- hexagonal rubidium magnesium fluoride in P6_3/mmc, hexagonal, small hole polaron: DFT (r2SCAN) trapping energy 1.78 eV, level position above the VBM 4.28 eV, lattice distortion energy 2.50 eV
- As1 Mg1 P1 Si1 in Cc, monoclinic, small hole polaron: DFT (r2SCAN) (remark: no self-trapped carrier was found) trapping energy 0.00 eV
- Y3ScO6 (yttrium scandium oxide) in Cmc2_1, orthorhombic, small hole polaron: DFT (r2SCAN) trapping energy 0.55 eV, level position above the VBM 1.84 eV, lattice distortion energy 1.29 eV, hopping energy barrier E_hop 0.03 eV
- C4H8Li2O8 in P-1, triclinic, electron self-trapping: r2SCAN+rVV10 trapping energy 1.24 eV, depth of the level below the bottom of the conduction band 3.44 eV, lattice distortion energy 2.20 eV
- arsenopyrite-type RuSbTe in P21/c, self-trapped hole: DFT (r2SCAN) (remark: no self-trapped carrier was found) trapping energy 0.00 eV
- ordered SrSe0.75S0.25 in P4/mmm, tetragonal, small hole polaron: r2SCAN+rVV10 (remark: no self-trapped carrier was found) trapping energy 0.00 eV
- struvite (NH4MgPO4·6H2O), electron self-trapping: r2SCAN+rVV10 (remark: no self-trapped carrier was found) trapping energy 0.00 eV
- Cu2InGaS4 (copper indium gallium sulfide) in I-4, tetragonal, electron self-trapping: DFT (r2SCAN) (remark: no self-trapped carrier was found) trapping energy 0.00 eV
- PbTi2O6 (lead titanium oxide) in C2/m, monoclinic, small hole polaron: DFT (r2SCAN) trapping energy 0.36 eV, level position above the VBM 1.59 eV, lattice distortion energy 1.23 eV, hopping energy barrier E_hop 0.23 eV
- ScRhF6 (scandium rhodium fluoride) in R-3, rhombohedral, electron self-trapping: DFT (r2SCAN) trapping energy 1.33 eV, depth of the level below the bottom of the conduction band 2.65 eV, lattice distortion energy 1.32 eV, hopping energy barrier E_hop 0.60 eV
- magnesium selenate in Pnma, orthorhombic, small hole polaron: DFT (r2SCAN) trapping energy 0.91 eV, level position above the VBM 2.40 eV, lattice distortion energy 1.49 eV, hopping energy barrier E_hop 0.33 eV
- Bi4V2O11 in P-1, self-trapped hole: DFT (r2SCAN) trapping energy 0.36 eV, level position above the VBM 1.04 eV, lattice distortion energy 0.68 eV